First-principles data

DFT (PBEsol) predicts that InP (under uniaxial strain of -2.25% in the [001] direction) has a lowest zone-center optical phonon frequency (negative if imaginary) of 295.0 cm-1, a direction-averaged lattice contribution to the thermal conductivity at 300 K of 61.83 W/(m K), a κ$_L$ perpendicular to c at 300 K of 62.67 W/(m K), a c-axis component of the lattice thermal conductivity tensor at 300 K of 60.15 W/(m K) and an orientation-averaged phonon thermal conductivity at 300 K for isotopically pure material of 62.48 W/(m K). Experiment gives unstrained InP (cubic, F-43m) a thermal conductivity of 70 W/(m K) and a thermal conductivity of 68 W/(m K) (300 K).